Formula  Case  Method  ¹⁷O A_iso [MHz]  ¹⁷O anisotropic HFCC A_aniso (A∥ = A_iso + 2A_aniso) [MHz]  ¹⁷O CQ [MHz]  Integrated spin magnetization in the atom's Voronoi volume [electrons]
corundum (Al2O3)  hafnium at the aluminum position neighboring calcium at the aluminum position, charge -1, spin 1/2, about C3 symmetry, nucleus: O with 2 Al at 1.81 to 1.82 Å, 1 Hf at 2.13 Å and 1 Ca at 2.29 Å, 2.13 Å from the atom with the most spin, mean of 3 alike  DD-PBE0 on HSE06 geometries  -3.79  -2.89  -3.43  0.035